When the complex formed by substitutional C on the O site and substitutional Sr on the Hf site (C_{O}–Sr_{Hf}) in monoclinic HfO₂ (charge -2, on the O site with 3 Hf at 2.04 to 2.14 Å, atom: C with 1 O at 1.61 Å, 3 Hf at 2.08 to 2.39 Å and 1 Sr at 2.63 Å, part of the defect) is calculated with HSE06 ΔSCF on r2SCAN geometries (remark: such values missed their lab check), the C 1s core-level binding energy shift relative to interstitial C in charge state +4 is -10.19 eV.

When a C atom (in C8H24N4Ta; bonded to 3 H and N; one of 8 alike) of reacted Ta(NMe2)5 (split into C8H24N4Ta (on O) and C2H6N (on Si)) on dried a-SiO₂ with strained, exposed Si atoms and 1.4 free OH groups per nm² (adsorption density 0.69 nm⁻²) is calculated with PBEsol ΔSCF on r2SCAN+rVV10 geometries (remark: not checked against measurements; one small patch, and a learned potential made the glass; the surface is metastable, as it has a lower form; other products may be lower), the C 1s binding energy shift with respect to C bonded to 3 H and N in gaseous pentakis(dimethylamido)tantalum is 0.17 eV.

When a C atom (bonded to 1 C at 1.52 Å and 3 Si at 1.97 to 1.98 Å; 1.6 Å from the defect's centre; 3.2 Å into the 4H-SiC from the interface at the C face (000-1) of 4H-SiC) at a Si vacancy (charge +2; 3.8 Å into the 4H-SiC from the interface at the C face (000-1) of 4H-SiC) in a stack of SiO2 on the polar faces of 4H-SiC is calculated with PBEsol ΔSCF on HSE06 geometries (remark: atoms' shifts narrowly missed their lab check; one small model of the interface; atoms move off their sites), the defect-induced shift in the C 1s binding energy of the same atom is 1.67 eV, the initial-state component of the C 1s CLS vs. the same atom in the defect-free cell is 1.93 eV and the contribution of final-state screening to the carbon 1s XPS shift compared with the same atom without the defect is -0.26 eV.

We ran PBEsol ΔSCF on r2SCAN+rVV10 geometries on a C atom (in C8H21N2Si; bonded to N and 3 C; one of 2 alike) of reacted SiH2(NHtBu)2 (split into C8H21N2Si (on Mo) and H (on Mo)) on bare Mo(110) (coverage 0.65 per nm²) (remark: not checked against measurements; other products may be lower) and found that its core-level C 1s binding-energy shift (relative to C bonded to N and 3 C in gaseous SiH2(NHtBu)2, after adding the adsorbate-free surface's work function) is -0.41 eV.

We ran r2SCAN ΔSCF on r2SCAN+rVV10 geometries on a C atom (in a molecule with no bond to the surface; bonded to 3 H and C) of intact adsorbed EtCOOH on hydroxylated α-Al2O3(0001), with 15.3 bridging OH per nm² (coverage 0.73 per nm²) (remark: not checked against measurements) and found that its ΔBE(C 1s) relative to the C bonded to 3 H and C in gaseous propanoic acid is -0.85 eV, its initial-state part of the C 1s shift (relative to C bonded to 3 H and C in gaseous EtCOOH) is -0.24 eV and its final-state (screening) part of the C 1s shift (relative to C bonded to 3 H and C in gaseous EtCOOH) is -0.61 eV.

We ran r2SCAN ΔSCF on r2SCAN+rVV10 geometries on a C atom (in C4H13N2Si; bonded to 3 H and N; one of 4 alike) of the adsorbed product of the step Si-H* + SiH(NMe2)3 → Si-SiH(NMe2)2* + HNMe2 on Si0.5Ge0.5(100)-(2×1), with one H on each dimer atom (coverage 0.82 per nm²) (remark: not checked against measurements; one random arrangement of the alloy; the product may have lower forms) and found that its C 1s BE shift relative to C coordinated to 3 H and one N in tris(dimethylamino)silane (TDMAS) vapor is -0.72 eV, its initial-state C 1s CLS (ref.: C bonded to 3 H and N in gas-phase TDMAS, SiH(NMe2)3) is 0.52 eV and its final-state (screening) part of the C 1s shift relative to C bonded to 3 H and N in gaseous SiH(NMe2)3 is -1.24 eV.

When a C atom (in C8H13Pt; bonded to H, 2 C and Pt; one of 4 alike) of reacted Pt(MeCp)Me3 (split into C8H13Pt (on Ge) and CH3 (on Ge)) on adsorbate-free Ge(100) with buckled Ge-Ge dimers in a p(2×2) arrangement (adsorption density 0.78 nm⁻²) is calculated with HSE06 ΔSCF on r2SCAN+rVV10 geometries (remark: not checked against measurements; other products may be lower), the core-level C 1s binding-energy shift (relative to C bonded to H, 2 C and Pt in gaseous Pt(MeCp)Me3, a mean over 4 such atoms) is -0.76 eV.

We ran r2SCAN ΔSCF on r2SCAN+rVV10 geometries on a C atom (in C4H10GaO3; bonded to 2 H, C and Ga; C-C 1.51 Å, C-Ga 1.98 Å) of the adsorbed product of the step O-GaEt2* + O3 → O-GaEt(CH2CH2-OOOH)* (earlier: GaEt3 binds at O-H and loses Et as C2H6) on hydroxylated (010) surface of β-Ga₂O₃ with OH densities of 5.8 nm⁻² (terminal) and 5.8 nm⁻² (bridging) (adsorption density 0.73 nm⁻²) (remark: not checked against measurements; the product may have lower forms) and found that its C 1s BE shift from C bonded to 2 H, C and Ga in gaseous GaEt3 is -0.39 eV, its C 1s CLS initial-state part vs C with 2 H, C and Ga neighbours in gaseous TEGa is 0.54 eV and its final-state (screening) part of the C 1s shift (relative to C bonded to 2 H, C and Ga in gaseous GaEt3) is -0.93 eV.